With r²SCAN + harmonic transition-state theory, we obtain for F_{i} diffusion in TaN (#189) (F displacing N from its site, fast direction (near-isotropic), HF and H2 each at 1 bar, dilute, no compound formed) (remark: not checked against measurements; a lower path may have been missed) a log10 of the permeability in atoms/(m s) (100 °C) of -65.3, a log10 of the permeability in atoms/(m s) (400 °C) of -28.2 and a log10 of the permeability in atoms/(m s) (800 °C) of -11.0.
With RPBE + harmonic transition-state theory on rescaled r²SCAN geometries and vibrations, we obtain for B_{i} diffusion in Ta2C (#164) (fastest diffusion direction, in the (001) plane, p(B2H6) = p(H2) = 1 bar, assuming a dilute solution and no compound formation) (remark: not checked against measurements; one saddle of the network is mostly a move of host atoms, with an assumed prefactor; a lower path may have been missed; beyond the dilute limit, so only a formal value) a log10 of the permeability in atoms/(m s) (100 °C) of -22.1, a log10 of the permeability in atoms/(m s) (400 °C) of 0.2 and a log10 of the permeability in atoms/(m s) (800 °C) of 10.6.